Calculated properties

According to rev-vdW-DF2, CHCOH on the (001) face of Al/Cu-terminated η2-CuAl in the b < c < a setting has a ΔE_ZPE,ads of 0.08 eV, a net Bader charge of the adsorbate of -1.43 e, a Δφ on adsorption at 1.23 nm² per adsorbate of 0.07 eV and an upper end of the adsorbate's harmonic vibrational spectrum of 3532 cm^-1.

According to rev-vdW-DF2, NH3 on Al-terminated NiAl(100) has a ΔE_ZPE,ads of 0.1 eV, a net Bader charge of the adsorbate of -0.10 e, a Δφ on adsorption at 1.0 nm² per adsorbate of -0.66 eV and an upper end of the adsorbate's harmonic vibrational spectrum of 3364 cm^-1.